amorphous indium gallium zinc oxide with an atomic ratio of In:Ga:Zn = 1:2:1, Ga atom (bonded to 4 O at 1.82 to 1.87 Å), quenched, defect-free, sample ID 5
functional: r²SCAN
remark: such values missed their lab check; a learned potential made the glass
quadrupole coupling C_Q of ⁷¹Ga: 17.0 MHz
field-gradient asymmetry η: 0.34